Simulation summary

Ir3RhSi4 in Pm; LDA; average DOS within approximately ±0.4 eV of the Fermi level 0.374 states/eV per atom
Ga2Ni2Ba in Cmcm, neutral B(i), supercell of 30 atoms; BEEF-vdW; average DOS within approximately ±0.4 eV of the Fermi level 0.604 states/eV per atom
LiBa5Nb4O15 in R-3m; r2SCAN+D3(BJ); average DOS within approximately ±0.4 eV of the Fermi level 0.148 states/eV per atom
L12 AlNi3, Cu(Ni), 1/24 substitution; PBEsol; average DOS within approximately ±0.4 eV of the Fermi level 0.959 states/eV per atom; spin polarisation near the Fermi level -20.26 %; net μ_spin per cell 4.352 μB; maximum site-projected spin moment 0.241 μB